compound, space group, functional, result
triclinic Bi5CoFe4O15, P1, r2SCAN+U, shortest Co–O bond length 1.87 Å; shortest Fe–O bond length 1.95 Å; shortest Bi–O bond length 2.25 Å
CoMn2Ti2S8, C2/m, r²SCAN, shortest Ti–S bond length 2.35 Å; shortest Mn–S bond length 2.37 Å; shortest Co–S bond length 2.41 Å
tetragonal Fe2NbGa, P4/mmm, r²SCAN, shortest Fe–Ga bond length 2.61 Å; shortest Fe–Nb bond length 2.61 Å
YRuAl, Pnma, r²SCAN, shortest Ru–Al bond length 2.58 Å; shortest Y–Ru bond length 2.90 Å
monoclinic Rb2GdP2S7, C2, r2SCAN+rVV10, shortest P–S bond length 1.99 Å; shortest Gd–S bond length 2.81 Å; shortest Rb–S bond length 3.25 Å
monoclinic CaCu2GaF8, C2/m, r2SCAN+U, shortest Ga–F bond length 1.90 Å; shortest Cu–F bond length 1.96 Å; shortest Ca–F bond length 2.18 Å
monoclinic CoNiIr2, Cm, r²SCAN, shortest Co–Ir bond length 2.55 Å; shortest Ni–Ir bond length 2.55 Å
monoclinic HoMoO4Cl, C2/m, r²SCAN, shortest Mo–O bond length 1.74 Å; shortest Ho–O bond length 2.27 Å; shortest Ho–Cl bond length 2.69 Å
K3GdBr6, C2, r2SCAN+rVV10, shortest Gd–Br bond length 2.83 Å; shortest K–Br bond length 3.22 Å
WNi2Pd5, Pbam, r²SCAN, shortest Ni–Pd bond length 2.59 Å; shortest W–Ni bond length 2.63 Å; shortest W–Pd bond length 2.64 Å
hexagonal MgZnAl, P-62m, r²SCAN, shortest Zn–Al bond length 2.59 Å; shortest Mg–Zn bond length 2.78 Å
monoclinic KLiInAs2, C2/m, r2SCAN+rVV10, dNN(As–As) 2.50 Å; shortest Li–As bond length 2.57 Å; shortest In–As bond length 2.62 Å; shortest K–As bond length 3.27 Å
orthorhombic ZrPd4Sb, Cmmm, r²SCAN, shortest Pd–Sb bond length 2.79 Å; shortest Zr–Pd bond length 2.80 Å
monoclinic ScMoO4Br, C2/m, r²SCAN, shortest Mo–O bond length 1.76 Å; shortest Sc–O bond length 2.07 Å; shortest Sc–Br bond length 2.69 Å
rhombohedral TlY(BO3)2, R-3, r²SCAN, shortest B–O bond length 1.38 Å; shortest Tl–O bond length 2.27 Å; shortest Y–O bond length 2.27 Å
triclinic Au3Se5, P1, r2SCAN+rVV10, dNN(Se–Se) 2.36 Å; shortest Au–Se bond length 2.42 Å